{"compound": "Hf2NbAl", "space_group": "P4/mmm", "system": "neutral Hf vacancy, 32-atom cell, from the pure elements", "method": "PET-MAD-S 1.6 (machine-learned potential)", "formation energy [eV]": 3.03}
{"compound": "Sn₃AgPd₅", "space_group": "P6₃/mcm", "system": "neutral vacancy on the Sn sublattice (V_Sn), cell size N_atoms = 36", "method": "PBEsol", "electronic DOS in a window of about ±0.4 eV centered on the Fermi energy [states/eV per atom]": 0.429}